SevenNet-0 (machine-learned potential) gives Mo4 Nb1 Ti1 (#216) a Hill shear modulus of 25.37 GPa, a Young's modulus E in the Hill approximation of 72.74 GPa, a single-crystal elastic constant C11 of 204.7 GPa, a single-crystal elastic constant C12 of 171.4 GPa, a single-crystal elastic constant C44 of 33.64 GPa and a VRH Poisson's ratio of 0.434.
Stillinger-Weber (force field) gives ordered Cd0.8Hg0.2Se (#160) a Hill shear modulus of 28.37 GPa, a Young's modulus E in the Hill approximation of 72.25 GPa, a single-crystal elastic constant C11 of 93.91 GPa, a single-crystal elastic constant C12 of 34.28 GPa, a single-crystal elastic constant C13 of 31.24 GPa and a single-crystal elastic constant C33 of 96.97 GPa.
PET-MAD-S 1.6+D3(BJ) (machine-learned potential) gives Ba4 O1 Te3 (#221) a Hill shear modulus of 23.17 GPa, a Young's modulus E in the Hill approximation of 56.85 GPa, a single-crystal elastic constant C11 of 86.06 GPa, a single-crystal elastic constant C12 of 9.02 GPa, a single-crystal elastic constant C44 of 16.28 GPa and a VRH Poisson's ratio of 0.227.
PET-MAD-S 1.6 (machine-learned potential) predicts that Au3 Se4 Ta1 (#215) has a Hill shear modulus of 19.50 GPa, a Young's modulus E in the Hill approximation of 51.03 GPa, a single-crystal elastic constant C11 of 95.25 GPa, a single-crystal elastic constant C12 of 18.94 GPa, a single-crystal elastic constant C44 of 12.00 GPa and a VRH Poisson's ratio of 0.308.
GGA-PBEsol gives KAlH2 (Cmcm) a Hill shear modulus of 11.63 GPa, a Young's modulus E in the Hill approximation of 29.16 GPa, a VRH Poisson's ratio of 0.254, an aggregate compressional wave velocity V_P of 4.823 km/s and an isotropic aggregate V_S of 2.771 km/s.
PET-OMat-S (machine-learned potential) predicts that Li1 P1 Zn1 (#129) has a Hill shear modulus of 22.82 GPa, a Young's modulus E in the Hill approximation of 59.46 GPa, a single-crystal elastic constant C11 of 117.6 GPa, a single-crystal elastic constant C12 of 8.49 GPa, a single-crystal elastic constant C13 of 26.22 GPa and a single-crystal elastic constant C33 of 95.49 GPa.
PET-OMAD-S (machine-learned potential) predicts that Ba1 N2 Ti1 (#129) has a Hill shear modulus of 48.70 GPa, a Young's modulus E in the Hill approximation of 126.8 GPa, a VRH Poisson's ratio of 0.302, an aggregate compressional wave velocity V_P of 5.504 km/s, an isotropic aggregate V_S of 2.933 km/s and an elastic-constant Debye temperature T_D of 390.1 K.
MACE-MPA-0 (machine-learned potential) gives WMoIrAl (F-43m) a Hill shear modulus of 82.40 GPa, a Young's modulus E in the Hill approximation of 227.2 GPa, a single-crystal elastic constant C11 of 402.4 GPa, a single-crystal elastic constant C12 of 265.9 GPa, a single-crystal elastic constant C44 of 93.48 GPa and a VRH Poisson's ratio of 0.378.
PET-OMat-S (machine-learned potential) predicts that Al1 As1 P2 Sb2 (#164) has a Hill shear modulus of 40.34 GPa, a Young's modulus E in the Hill approximation of 104.0 GPa, a single-crystal elastic constant C11 of 131.2 GPa, a single-crystal elastic constant C12 of 52.20 GPa, a single-crystal elastic constant C13 of 62.16 GPa and a single-crystal elastic constant C33 of 126.0 GPa.
PET-OMat-S (machine-learned potential) predicts that ordered Sc0.8Ga0.2N (#12) has a Hill shear modulus of 123.6 GPa, a Young's modulus E in the Hill approximation of 305.2 GPa, a VRH Poisson's ratio of 0.235, an aggregate compressional wave velocity V_P of 8.690 km/s, an isotropic aggregate V_S of 5.115 km/s and an elastic-constant Debye temperature T_D of 753.5 K.
GGA-PBEsol predicts that Pt3 Si2 Sr1 (#191) has a Hill shear modulus of 52.66 GPa, a Young's modulus E in the Hill approximation of 142.2 GPa, a single-crystal elastic constant C11 of 192.5 GPa, a single-crystal elastic constant C12 of 119.7 GPa, a single-crystal elastic constant C13 of 130.3 GPa and a single-crystal elastic constant C33 of 326.6 GPa.
MACE-MPA-0 (machine-learned potential) gives KCd2InTe2Se2 (Fmm2) a Hill shear modulus of 8.47 GPa, a Young's modulus E in the Hill approximation of 22.64 GPa, a highest zone-center phonon frequency of the computed cell of 201.7 cm-1, a VRH Poisson's ratio of 0.336, an aggregate compressional wave velocity V_P of 2.724 km/s and an isotropic aggregate V_S of 1.353 km/s.
Experiment gives GeO2 (amorphous) a Young's modulus of 43.1 GPa. Experiment gives GeO2 (amorphous, vitreous) a shear modulus of 18.9 GPa (77 K). PET-OMAD-S (machine-learned potential) predicts that α-cristobalite GeO2 (P41212) has a Hill shear modulus of 22.99 GPa, a Young's modulus E in the Hill approximation of 49.31 GPa, a single-crystal elastic constant C11 of 41.09 GPa, a single-crystal elastic constant C12 of 4.34 GPa, a single-crystal elastic constant C13 of 10.55 GPa and a single-crystal elastic constant C33 of 40.32 GPa.
PET-OMat-S (machine-learned potential) gives Hg2 Mg1 Se1 Te2 (#8) a Hill shear modulus of 13.08 GPa, a Young's modulus E in the Hill approximation of 34.95 GPa, a VRH Poisson's ratio of 0.336, an aggregate compressional wave velocity V_P of 2.919 km/s, an isotropic aggregate V_S of 1.450 km/s and an elastic-constant Debye temperature T_D of 149.8 K.
rigid-ion Morse (force field) gives Ca1 Mg1 O6 Sn2 (#146) a Hill shear modulus of 65.76 GPa, a Young's modulus E in the Hill approximation of 170.2 GPa, a highest zone-center phonon frequency of the computed cell of 743.7 cm-1, an energy of mixing ΔE_mix (reference states: CaSnO3 and MgSnO3, both in space group R-3) of 16.58 meV per atom, a VRH Poisson's ratio of 0.294 and an aggregate compressional wave velocity V_P of 6.507 km/s.
PET-MAD-S 1.6 (machine-learned potential) gives Ba5SnS6 (C2/m) a Hill shear modulus of 27.84 GPa, a Young's modulus E in the Hill approximation of 69.22 GPa, a VRH Poisson's ratio of 0.243, an aggregate compressional wave velocity V_P of 4.335 km/s, an isotropic aggregate V_S of 2.526 km/s and an elastic-constant Debye temperature T_D of 263.8 K.
PET-MAD-S 1.6 (machine-learned potential) gives ordered In0.2Ga0.8As0.8P0.2 (#44) a Hill shear modulus of 38.55 GPa, a Young's modulus E in the Hill approximation of 96.19 GPa, a VRH Poisson's ratio of 0.247, a theoretical Vickers hardness (H_v, empirical model) of 5.822 GPa, an aggregate compressional wave velocity V_P of 4.722 km/s and an isotropic aggregate V_S of 2.735 km/s.
PET-OMAD-S (machine-learned potential) gives RuRh3Ga4 (P4/mmm) a Hill shear modulus of 80.69 GPa, a Young's modulus E in the Hill approximation of 212.4 GPa, a single-crystal elastic constant C11 of 281.2 GPa, a single-crystal elastic constant C12 of 151.6 GPa, a single-crystal elastic constant C13 of 142.6 GPa and a single-crystal elastic constant C33 of 294.4 GPa.
PET-OMAD-S+D3(BJ) (machine-learned potential) gives ordered Cs0.5K0.5NaSe (#99) a Hill shear modulus of 10.63 GPa, a Young's modulus E in the Hill approximation of 27.78 GPa, a single-crystal elastic constant C11 of 41.45 GPa, a single-crystal elastic constant C12 of 9.98 GPa, a single-crystal elastic constant C13 of 19.39 GPa and a single-crystal elastic constant C33 of 35.32 GPa.
MACE-MPA-0 (machine-learned potential) gives YTi2Al4 (I4/mmm) a Hill shear modulus of 55.51 GPa, a Young's modulus E in the Hill approximation of 137.6 GPa, a single-crystal elastic constant C11 of 148.3 GPa, a single-crystal elastic constant C12 of 69.46 GPa, a single-crystal elastic constant C13 of 53.08 GPa and a single-crystal elastic constant C33 of 145.7 GPa.
PET-MAD-S 1.6 (machine-learned potential) predicts that Rb1 Sb1 Te2 (#160) has a Hill shear modulus of 12.87 GPa, a Young's modulus E in the Hill approximation of 32.99 GPa, a single-crystal elastic constant C11 of 39.50 GPa, a single-crystal elastic constant C12 of 17.13 GPa, a single-crystal elastic constant C13 of 17.45 GPa and a single-crystal elastic constant C33 of 43.86 GPa.
rigid-ion Morse (force field) gives Ba1 Mg1 O2 (#62) a Hill shear modulus of 36.68 GPa, a Young's modulus E in the Hill approximation of 95.41 GPa, a relative total energy (P4/nmm phase taken as zero) of 29.65 meV per atom, a VRH Poisson's ratio of 0.300, an aggregate compressional wave velocity V_P of 5.024 km/s and an isotropic aggregate V_S of 2.683 km/s.
GGA-PBEsol predicts that LaScCu2O4 (P-3m1) has a Hill shear modulus of 26.25 GPa, a Young's modulus E in the Hill approximation of 73.39 GPa, a single-crystal elastic constant C11 of 151.7 GPa, a single-crystal elastic constant C12 of 79.60 GPa and a single-crystal elastic constant C13 of 98.77 GPa.
SevenNet-l3i5+D3(BJ) (machine-learned potential) gives Ba2LuAsO6 (Fm-3m) a Hill shear modulus of 92.03 GPa, a Young's modulus E in the Hill approximation of 228.4 GPa, a VRH Poisson's ratio of 0.241, an aggregate compressional wave velocity V_P of 5.938 km/s, an isotropic aggregate V_S of 3.469 km/s and an elastic-constant Debye temperature T_D of 481.4 K.